Calculated properties

tetragonal TcCs₂Br₄I₂ [I4/mmm, tetragonal], (101)-oriented surface, d_slab = 12.4 Å by HSE06 -> calculated band gap 0.0 eV
monoclinic Ge₃As₂P [C2/m, monoclinic] by HSEsol -> calculated band gap 1.1 eV
rhombohedral ordered YTe₀.₅S₀.₅ [R3m, rhombohedral], (112̄0)-oriented surface, d_slab = 5.9 Å by PBEsol -> calculated band gap 0.0 eV
rhombohedral Sn₄Ti₆Y [R3̄m, rhombohedral], (101̄1)-oriented surface, d_slab = 9.6 Å by HSE06 -> calculated band gap 0.0 eV
Ti2Se3 [R-3c], (10-11) surface, 7.8 Å film by PBEsol -> calculated band gap 0.2 eV
tetragonal ZnScY₂ [P4mm, tetragonal], (110)-oriented surface, d_slab = 12.1 Å by HSE06 -> calculated band gap 0.0 eV
trigonal HgCd₂Se₂Te [P3m1, trigonal], (112̄0)-oriented surface, d_slab = 4.4 Å by HSE06 -> calculated band gap 2.5 eV
rhombohedral VBaF₆ [R3̄m, rhombohedral], (112̄0)-oriented surface, d_slab = 3.7 Å by HSE06 -> calculated band gap 3.3 eV
orthorhombic VK₂Cl₃F [Immm, orthorhombic] by HSE12s (remark: not the ground state) -> calculated band gap 4.1 eV
tetragonal ordered MgS₀.₇₅Te₀.₂₅ [P4̄m2, tetragonal] by HSE06 -> calculated band gap 2.5 eV
trigonal GaAl₂B₃N₆ [P31m, trigonal] by PBEsol -> calculated band gap 3.9 eV
tetragonal Ir₄YGe₆ [I4̄2m, tetragonal], (100)-oriented surface, d_slab = 9.9 Å by HSE06 -> calculated band gap 0.0 eV
triclinic In₂Ag₁₃ [P1̄, triclinic], (110)-oriented surface, d_slab = 7.8 Å by TM -> calculated band gap 0.0 eV
monoclinic Al₂Ti₈C₃NO₂ [Cm, monoclinic] by PBEsol -> calculated band gap 0.0 eV
monoclinic LaCa₅N₄ [C2/m, monoclinic], (010)-oriented surface, d_slab = 7.2 Å by PBEsol -> calculated band gap 0.0 eV
hexagonal BiFeTi₃Sc₃Sb [P6̄, hexagonal] by PBEsol+DMFT -> calculated band gap 0.0 eV
TiNi2Cu [P4/mmm], (110) surface, 10.7 Å film by HSE06 -> calculated band gap 0.0 eV
monoclinic InBr₃ [C2/m, monoclinic], free-standing 2D crystal, 2-layer by PBEsol+D3(BJ) -> calculated band gap 2.8 eV
Cu₂LaMg, slab model of the (101̄0) surface, t ≈ 8 Å, outermost Cu atoms replaced with Ag by LDA -> calculated band gap 0.0 eV
cubic PdV₇ [Im3̄m, cubic] by r2SCAN -> calculated band gap 0.0 eV
orthorhombic AuNb₅ [Cmmm, orthorhombic] by HSEsol -> calculated band gap 0.0 eV
orthorhombic CoV₁₁ [Immm, orthorhombic], (001)-oriented surface, d_slab = 18.4 Å by HSE06 -> calculated band gap 0.0 eV
Ba6Pt2Au [P-31m], (10-10) surface, 6.8 Å film by HSE06 -> calculated band gap 0.0 eV
PtCoGe, (010) film, about 9 Å thick (on the ordered crystal's own axes), with Ru for the outermost Co by HSE06 -> calculated band gap 0.0 eV